First-principles data

Be3W3H16C4O12 [P-43n]
functional: r²SCAN+rVV10
average volume per atom: 11 Å^3/atom

CsNaLiAlO3 [Cc]
functional: DFT (r2SCAN)
modulus of rigidity (G): 24 GPa
modulus of elasticity in tension: 62 GPa

WRu2Ir [P4/mmm]
functional: DFT (r2SCAN)
modulus of rigidity (G): 198 GPa
modulus of elasticity in tension: 501 GPa

LiTlIn2Se4 [R-3m]
functional: hybrid DFT (HSE06)
theoretical band gap E_g: 1.0 eV

KCuPtS3 [Cmcm]
functional: hybrid DFT (HSE06)
magnetic moment: 0.0 μB/atom

Sr3La5Al8O24 [Pm-3m], neutral O-site vacancy, at the O-rich extreme
functional: DFT (r2SCAN)
defect formation energy: 0.2 eV

K2MgSnS4 [I-42m]
functional: hybrid DFT (HSE06)
theoretical smallest direct gap: 3.65 eV

CoV3O9 [C2/c]
functional: r²SCAN+U
average volume per atom: 15 Å^3/atom

Ba4LaIn2SnO10 [P4/mmm]
functional: DFT (r2SCAN)
magnetic moment: 0.0 μB/atom

GaMoO3 [C2/m]
functional: r²SCAN+U
average volume per atom: 12 Å^3/atom

Sc23TaTe12S24 [Pmm2]
functional: HSEsol
bandgap calculated with spin–orbit coupling (SOC): 0.50 eV
ρ_calc: 4.03 g/cm³
energy relative to the most stable decomposition products: 60 meV atom⁻¹

In3TaS4 [I-43m]
functional: hybrid DFT (HSE06)
hole Fermi surface complexity factor (HSE06): 6.5
minimum effective mass of holes over all directions at the HSE06 level: 2.96 mₑ
m_h* in the heaviest direction (HSE06): 2.96 mₑ
minimum vertical separation between the two highest valence bands near the VBM (HSE06): 0.03 eV
assured p-type complexity factor at the HSE06 level: 6.5
assured hole density-of-states effective mass (HSE06): 8.72 mₑ

Li2CuO2 [Immm], (1 0 1) surface
functional: r²SCAN+U
VBM depth below vacuum: 3.7 eV

BaCu2SnS4 [Ama2]
functional: hybrid DFT (HSE06)
magnetic moment: 0.0 μB/atom

PbI2 [Fd-3m]
functional: r²SCAN+rVV10
formation energy from the elements: -0.7 eV/atom
experiment: PbI2 (P-3m1): formation enthalpy -175.48 kJ/mol, or -0.60624 eV/atom (298 K)

Zr3TiWMnGe3 [Immm], (0 0 1) surface
functional: DFT (r2SCAN)
work function φ: 3.2 eV